Within LDA, Ga₄NP₂As (010) in Cm (film 7.4 angstroms in thickness) is found to have an ionization potential (IP) of 5.6 eV.
Within HISS, CdHg₂Se₂Te (100) in Cmc2₁ (film 13.2 angstroms in thickness) is found to have an ionization potential (IP) of 6.1 eV.
Cs₂KCrBr₆ (110) in Fm3̄m (film 7.9 angstroms in thickness) was studied in r2SCAN, where its ionization potential (IP) equals 6.0 eV.
Within LDA, a 2D form of BiSb₃Se₄Te₂ in Cm (2L) (remark: doubtful) is found to have an ionization potential (IP) of 5.6 eV.
Within HSE06@PBE, MgHf₂O₅ (001) in Cmcm (film 15.5 angstroms in thickness) is found to have an ionization potential (IP) of 6.7 eV.
KCaSbI₆ (112̄0) in P312 (film 15.7 angstroms in thickness) was studied in HSE06, where its ionization potential (IP) equals 6.8 eV.
Within HSE06+D3(BJ), a 2D form of SbSeCl in P2₁/m (2L) is found to have an ionization potential (IP) of 6.5 eV.
A (010) thin film of Cd₂HgTe₃ (slab thickness ca. 14 Å, Miller indices {110} in the underlying cubic lattice, S substitution at the outermost Te positions) was studied in PBEsol, where its ionization potential (IP) equals 5.2 eV.
Within HSEsol, the (11-20) surface of ScTlGeCl6 in P312 (13.4 Å film) is found to have an ionization potential (IP) of 7.4 eV.
The (100) surface of GaAl4PSb4 in Imm2 (4.3 Å film) was studied in TASK, where its ionization potential (IP) equals 5.5 eV.
Within PBEsol, Sr₂CN₂F₂ (112̄0) in P3̄m1 (film 10.0 angstroms in thickness) is found to have an ionization potential (IP) of 4.1 eV.
A neutral Cr-on-Pd antisite in a sheet of CrPd2O6 (27-atom cell) was studied in HSE06 (remark: doubtful), where its ionization potential (IP) equals 9.0 eV.
Within HSE06+D3, a 2D form of Li₂HfCl₆ (lithium hafnium chloride) in R3̄ (2L) is found to have an ionization potential (IP) of 9.1 eV.
Within HSEsol, the (010) surface of CaAuBiSe3 in P21/m (4.0 Å film) is found to have an ionization potential (IP) of 5.8 eV.
The (001) surface plane of MgV₂O₆ (magnesium metavanadate) in C2/c (film 10.8 angstroms in thickness) was studied in OFR2, where its ionization potential (IP) equals 8.0 eV.
Within HSE06, Ta₂S₃ (110) in P2₁/m (film 11.4 angstroms in thickness) (remark: doubtful: this k-mesh is coarse for a metal) is found to have an ionization potential (IP) of 3.4 eV.
Within r2SCAN, As substituting for S (site 1 of 3) in a sheet of Hf2Pt2S3Se5 (1 in 9) is found to have an ionization potential (IP) of 5.9 eV.
A 2D form of Ga₆Te₂Se₃S in Cm (2L) was studied in HSE06+D3(BJ) (remark: doubtful), where its ionization potential (IP) equals 5.9 eV.
Cu₂HgSiSSe₃ (010) in Cm (film 4.0 angstroms in thickness) was studied in PBEsol, where its ionization potential (IP) equals 5.6 eV.
Within AM05, RbNaPb₂As₂ (112̄0) in P3m1 (film 8.5 angstroms in thickness) is found to have an ionization potential (IP) of 3.0 eV.
A 2D form of MgAl₂Se₄ in R3̄m (2L) was studied in rVV10, where its ionization potential (IP) equals 5.1 eV.
Within PBEsol, a (112̄0) thin film of ZnSnSbBi (film thickness ~9 Å, plane indexed on the ordered lattice, P replacing the outermost Bi atoms) is found to have an ionization potential (IP) of 4.7 eV.
Within HSE06, Hg₃ZrSe₂Br₆ (001) in P2₁/c (film 13.5 angstroms in thickness) is found to have an ionization potential (IP) of 6.6 eV.
Within LDA, a 2D form of CdI₂ (cadmium iodide) in R3̄m (1-layer slab) is found to have an ionization potential (IP) of 6.4 eV.
InAl₃N₂P₂ (112̄0) in P3m1 (film 7.0 angstroms in thickness) was studied in r2SCAN, where its ionization potential (IP) equals 5.2 eV.
A neutral Te vacancy (site 3 of 4) in a sheet of ReTe2 (36-atom cell) was studied in PBEsol, where its ionization potential (IP) equals 4.5 eV.
A Va_Br⁰ center (next to 3 V) in a sheet of V₂CdBr₆ (periodic cell with 27 atoms) was studied in HISS (remark: not the ground state), where its ionization potential (IP) equals 5.0 eV.
Within r2SCAN, a 2D form of Ga₂SeS is found to have an ionization potential (IP) of 6.2 eV.
GaAlBAs₃ (010) in Cm (film 7.5 angstroms in thickness) was studied in WC, where its ionization potential (IP) equals 5.0 eV.
Within LDA, SrPtTeO₆ (112̄0) in P312 (film 5.2 angstroms in thickness) is found to have an ionization potential (IP) of 6.4 eV.
Pb₄SnSe₂Te₃ (010) in C2/m (film 4.4 angstroms in thickness) was studied in r2SCAN, where its ionization potential (IP) equals 4.9 eV.
RaSnF₆ (112̄0) in R3̄ (film 7.6 angstroms in thickness) was studied in r2SCAN, where its ionization potential (IP) equals 9.8 eV.